- iron niobium germanide FeNbGe₂ (P4/nmm, tetragonal), molybdenum substitutional on niobium (Mo_Nb), 1 out of 8: r²SCAN density of electronic states g(E) within roughly 0.4 eV on either side of the Fermi level 0.386 states/eV per atom, spin polarisation near the Fermi level -38.64 %, net spin magnetisation per cell 23.31 Bohr magnetons, maximum local spin moment 2.864 Bohr magnetons
- Au1 C2 Si1 V4(11-20) surface (P-6m2, hexagonal), 7.3 Å thick: GGA-PBEsol workfunction 4.2 eV
- BaMgAg (I4/mmm), (100) surface, 7.1 Å film: PBEsol+D3(BJ) density of electronic states g(E) within roughly 0.2 eV on either side of the Fermi level 0.733 states/eV per atom
- Nb2PdPtGe2 (Pmc21): GGA-PBEsol computed electronic band gap 0.0 eV
- intermetallic BaAg₂Al₂ (I4/mmm, tetragonal): r²SCAN volume per atom 24 Å³ per atom
- Ga7As5Sb2 (Cm), neutral Sb vacancy (site 2 of 2), 42-atom cell, from the pure elements: GGA-PBEsol ΔEf 2.2 eV
- ZrNi2Si2 (I4/mmm), Pd substituting for Ni, 1 in 10: r²SCAN substitution energy 0.3 eV
- intermetallic Ti₅TaRu₆ (Immm, orthorhombic): r2SCAN+SOC (remark: doubtful: it includes the strain energy of another functional's geometry) E_form -0.8 eV per atom
- intermetallic Ir₂Co₅ (C2/m, monoclinic): GGA-PBEsol (remark: doubtful: two programs disagree under PBEsol) net spin moment 0.6 Bohr magnetons per atom
- C2 Si1 Zr4 (P2₁/m, monoclinic), neutral carbon interstitial (Cᵢ), vs. pure elements, 28 atoms/cell: HSE (remark: doubtful: it includes the strain energy of another functional's geometry) ΔEf 0.5 eV
- Ag1 B1 Hg2 Se4 (I-4, tetragonal): optB88-vdW volume per atom 25 Å³ per atom
- scandium selenide ScSe₂ (P-1, triclinic), two-dimensional (2D) nanosheet, layer number N = 1: HSE06+D3 ionization energy 6.7 eV
- scheelite zirconium germanate: HSE computed widest gap in the density of states around EF 5.793 eV, computed electronic gap between occupied and empty levels 5.793 eV
- lithium ruthenium bismuth oxide LiRuBi₂O₆ (R3, rhombohedral): r²SCAN (remark: not the ground state) lattice constant a 5.601 Å, cell length c 13.86 Å
- strontium ruthenium cobalt arsenide SrRuCoAs₂ (I-4m2, tetragonal), neutral ruthenium antisite on the cobalt site (Ru_Co), 25-site supercell: BEEF-vdW density of electronic states g(E) within roughly 0.4 eV on either side of the Fermi level 0.467 states/eV per atom
- indium zinc vanadium fluoride InZnVF₆ (P312, trigonal), (11-20) surface, 10.7 Å thick: GGA-PBEsol net spin moment 0.2 Bohr magnetons per atom